* LaNi2Zn5 (No. 71): r2SCAN crystal density 7.45 g/cc, energy above the lowest-energy combination of other phases 54 meV/atom, cohesive energy per atom 2.86 eV atom⁻¹, density of states at the Fermi level 0.52 per eV per atom
* ScTi3Sn7SbO16 (P21): r2SCAN crystal density 5.28 g/cc, energy above the lowest-energy combination of other phases 43 meV/atom, cohesive energy per atom 5.40 eV atom⁻¹
* CoNiSi (No. 194): r2SCAN crystal density 7.54 g/cc, energy above the lowest-energy combination of other phases 34 meV/atom, density of states at the Fermi level 0.26 per eV per atom
* In2AsP (No. 122): r2SCAN+rVV10 crystal density 5.20 g/cc, energy above the lowest-energy combination of other phases 2 meV/atom, cohesive energy per atom 3.33 eV atom⁻¹
* LiMg15Al2Te18 (No. 2): r2SCAN crystal density 3.74 g/cc, energy above the lowest-energy combination of other phases 31 meV/atom, cohesive energy per atom 3.07 eV atom⁻¹
* TaNi5Te2 (No. 139): r2SCAN+D4 crystal density 9.21 g/cc, energy above the lowest-energy combination of other phases 11 meV/atom, density of states at the Fermi level 0.52 per eV per atom
* tricesium monoxide (No. 193): r2SCAN+D3 crystal density 2.78 g/cc, energy above the lowest-energy combination of other phases 0 meV/atom, density of states at the Fermi level 0.48 per eV per atom
* Hf4C3As (No. 194): r2SCAN crystal density 12.14 g/cc, energy above the lowest-energy combination of other phases -1 meV/atom, cohesive energy per atom 7.55 eV atom⁻¹, density of states at the Fermi level 0.20 per eV per atom
* Ti16Ru15Te (No. 225): r2SCAN crystal density 8.52 g/cc, energy above the lowest-energy combination of other phases 102 meV/atom, cohesive energy per atom 6.10 eV atom⁻¹, density of states at the Fermi level 0.41 per eV per atom
* silver plumbite (No. 15): r2SCAN crystal density 8.53 g/cc, energy above the lowest-energy combination of other phases -15 meV/atom, cohesive energy per atom 3.47 eV atom⁻¹
* SrBiCuS3 (No. 63): r2SCAN crystal density 5.56 g/cc, energy above the lowest-energy combination of other phases 17 meV/atom, cohesive energy per atom 3.86 eV atom⁻¹
* Y2RuAl (No. 225): r2SCAN crystal density 5.90 g/cc, energy above the lowest-energy combination of other phases 146 meV/atom, cohesive energy per atom 4.90 eV atom⁻¹, density of states at the Fermi level 0.51 per eV per atom
* Rb2Sr2GeNb2O10 (No. 139): r2SCAN crystal density 5.37 g/cc, energy above the lowest-energy combination of other phases 21 meV/atom, cohesive energy per atom 5.70 eV atom⁻¹
* GeSe2 (P42/nmc): r2SCAN crystal density 3.93 g/cc, energy above the lowest-energy combination of other phases 38 meV/atom, cohesive energy per atom 3.25 eV atom⁻¹ [expt.: GeSe2 (amorphous): density = 4.16 g/cm³ (293 K); GeSe2 (phase not stated): cohesive energy = 3.14 eV per atom (heats of formation)]
* ZnHfN2 (No. 33): r2SCAN crystal density 8.44 g/cc, energy above the lowest-energy combination of other phases 56 meV/atom, cohesive energy per atom 5.47 eV atom⁻¹
* Ir5Pd2 (No. 166): r2SCAN crystal density 19.39 g/cc, energy above the lowest-energy combination of other phases 26 meV/atom, cohesive energy per atom 6.23 eV atom⁻¹, density of states at the Fermi level 1.11 per eV per atom